Formula & Space group & Method & Magnetization M [μ_B/atom] \\
\hline
V6GeP & #200 & r2SCAN & 0.0 \\
Th3TlC2 & P63/mmc & PBEsol & 0.0 \\